Computed values

Calculations on orthorhombic CsCNSe (Pnma, orthorhombic) with HSE06 yield a volume of 30 Å³ per atom.
Calculations on a neutral Th vacancy in K2ThSnSe4 (P2/m) (32-atom cell) with HSE06 yield a calculated maximum gap around the Fermi energy of 1.363 eV and a calculated E_gap (HOMO-LUMO) of 1.225 eV.
With HSEsol, we obtain for In5PAs3Sb (Imm2) a calculated direct band gap of 0.208 eV.
With LDA, we obtain for monoclinic In2Se2S3 (C2/m, monoclinic) a harmonic mean of the directional hole effective masses of 0.344 m_e.
Calculations on the neutral point defect Rh_W (site 3 of 3) in orthorhombic W3Rh5 (Amm2, orthorhombic) (32-atom cell) with r²SCAN+SOC yield an electronic density of states near the Fermi level (within about 0.4 eV) of 0.742 states/eV per atom.
Calculations on hexagonal La2AgSi3 (P-6m2, hexagonal) with PBEsol yield a bulk modulus of 86 GPa.
With r²SCAN+rVV10, we obtain for a sheet of hexagonal Fe2Ga2S5 (P6_3/mmc, hexagonal) (1 layer) (remark: not the ground state) an avg. NN distance r_NN of 2.317 Å, a vertical height h between the lowest and highest atoms of 11.90 Å and a unit-cell edge length a of 3.597 Å.
Calculations on a (11-20)-oriented trigonal UBi2O6 surface (P-3m1, trigonal) (7.7 Å film) with HSE06 yield an electron affinity χ of 3.0 eV.
Calculations on tetragonal Y3NbRu4 (P4/mmm, tetragonal) with r2SCAN yield a volume of 19 Å³ per atom.
Calculations on the point defect Ge_Ti in rock-salt titanium carbide (Fm-3m, cubic) (1 in 16) with HSE06 yield an energy of substitution of 6.4 eV.
Calculations on the (100) surface of U2Ir2Sn (P4/mbm) (11.4 Å film) with PBEsol+SOC (remark: doubtful) yield a surface formation energy of 2.0 J m⁻².
With HSE06, we obtain for a (110)-oriented monoclinic Pb6S5 surface (C2/m, monoclinic) (11.8 Å film) a calculated band gap of 0.0 eV.
With HSE06, we obtain for the point defect Sb_Ti in C15 TiCr2 (1 in 8) an electronic density of states near the Fermi level (within about 0.4 eV) of 0.386 states/eV per atom.
Calculations on a (010) film of AcLaS4 (about 8 Å thick (on the ordered crystal's own axes), with Sc for the outermost Ac) with PBEsol yield an avg. NN distance r_NN of 2.447 Å, a vertical height h between the lowest and highest atoms of 5.145 Å and a distance from a substituted site to the nearest host atom in the film of 2.439 Å.
With PET-OMat-S (machine-learned potential), we obtain for cubic HfRuCo4 (F-43m, cubic) a volume of 13 Å³ per atom.
Calculations on a (110)-oriented tetragonal Pt3Ni5 surface (P4/mmm, tetragonal) (9.4 Å film) with r2SCAN yield an electronic density of states near the Fermi level (within about 0.2 eV) of 0.927 states/eV per atom, a DOS spin polarization near E_F of -67.50 % and a highest spin moment of any atom of 1.130 μ_B.